Computed values

At the DD-RSH-CAM with spin-orbit coupling level, Zn2P2Se6 (R-3) shows a calculated excess of the least direct gap over the band gap by DD-RSH-CAM of 0.20 eV. According to a test of r2SCAN+U's magnetic order (no splitting calculated), MnSbO4 (I41md) has a mean altermagnetic splitting in HSE06 of 0.000 eV. According to r2SCAN+U+rVV10, TiVMo2O6 (R3) has a formation energy of -2.42 eV/atom. At the PBE level, ScPdGe (P-62m) shows a density of 7.12 g/cm³, an energy above competing phases of -63 meV/atom, a cohesive energy of 4.79 eV/atom and a states at Fermi level of 0.63 per eV per atom. According to r2SCAN+rVV10, ZnPdF6 (P21/c) has a density of 4.74 g/cm³, an energy above competing phases of 49 meV/atom and a cohesive energy of 3.31 eV/atom. Experimentally, ZnPdF6 (LiSbF6 type, R-3) has a density of 4.9 g/cm³ (X-ray). According to r²SCAN, K2TeI6 (Fm-3m) has a volume of 44.6 Å³/atom. At the HSE06 level, VSi2O6 (P-1) shows a calculated band gap of 3.42 eV. At the r2SCAN+U+rVV10 level, TlVHBr2 (C2) shows a density of 5.63 g/cm³. At the PBE level, CsK2Ag3Bi2 (R-3m) shows a net magnetic moment of 0.00 μB/atom. According to r2SCAN+rVV10, RbHg2Br5 (P21/m) has a density of 5.65 g/cm³, an energy above competing phases of 11 meV/atom and a cohesive energy of 2.13 eV/atom. At the r²SCAN level, Ni3Pt3Ge2Si (P-62m) shows a net magnetic moment of 0.00 μB/atom. At the PBE level, tetragonal KAlF4 (P4/mbm) shows a calculated least direct gap of 6.95 eV. At the r2SCAN+U level, Ca2CrRuO6 (R-3) shows a formation energy of -2.46 eV/atom. According to vdW-DF3-opt2, NaBaSb (P-62m) has a volume of 34.5 Å³/atom. According to r²SCAN, Ni4AlSi (Pmn21) has a volume of 10.9 Å³/atom. According to r²SCAN, quadruple perovskite CaCu3Fe4O12 (Im-3) has a largest atomic moment of 3.14 μB, a magnetisation of 0.80 T, a size of the spin polarisation at Fermi level of 70 % and a lead of parallel spins over the best other order of 51 meV per magnetic atom. According to HSE06, BiCdS2Br (C2/m) has a calculated band gap of 2.61 eV. According to PBE, Sc2SnTe (R-3m) has a volume of 25.8 Å³/atom. At the r2SCAN+rVV10 fit to orders, Monte Carlo level, Eu(PF6)Cl (R3m) (transition: Curie) shows a Curie temperature by the fit to orders of 6 K. At the r²SCAN level, Li3AuO2 (Ibam) shows a formation energy of -1.47 eV/atom. At the r2SCAN+rVV10 level, Li11P2S9Cl3 (P1) shows a net magnetic moment of 0.00 μB/atom. At the PBE level, CuMnF4 (I4/mcm) shows a largest atomic moment of 4.25 μB, a magnetisation of 0.67 T and a lead of parallel spins over the best other order of 31 meV per magnetic atom. According to r²SCAN, cubic VFeSb has a density of 7.56 g/cm³, an energy above competing phases of 58 meV/atom, a cohesive energy of 4.09 eV/atom and a states at Fermi level of 0.22 per eV per atom. According to r²SCAN, Li3NbO4 (P63/mmc) has a formation energy of -2.62 eV/atom. According to r²SCAN, K2CdSnTe4 (I-42m) has a density of 4.84 g/cm³, an energy above competing phases of -20 meV/atom and a cohesive energy of 2.68 eV/atom. According to r2SCAN+rVV10, CaAgSb (Pnma) has a density of 6.08 g/cm³, an energy above competing phases of 8 meV/atom and a cohesive energy of 3.52 eV/atom. According to r²SCAN, K2AgCuF6 (I4/mmm) has a density of 4.13 g/cm³ and a cohesive energy of 3.62 eV/atom. According to r2SCANh, GeIrO4 (P-421m) has a volume of 9.9 Å³/atom. At the r2SCAN+rVV10 level, Mg(OH)2 (C2) shows a density of 2.43 g/cm³, an energy above competing phases of 44 meV/atom and a cohesive energy of 4.30 eV/atom. When Mg(OH)2 (P-3m1) is measured, the cohesive energy is 2005.9 kJ/mol (enthalpy of atomisation at 298 K). When Mg(OH)2 (brucite, P-3m1) is measured, the density is 2.4 g/cm³. According to r²SCAN, Cu3O4 (P21/c) has a formation energy of -0.67 eV/atom. According to vdW-DF3-opt2, NbOBr3 (C2) (spin-restricted) has a density of 4.12 g/cm³. At the r²SCAN level, linnaeite (Co3S4) shows a density of 4.81 g/cm³, an energy above competing phases of -62 meV/atom and a cohesive energy of 4.25 eV/atom. As measured, Co3S4 (Fd-3m) has a density of 4.8 g/cm³ (linnaeite).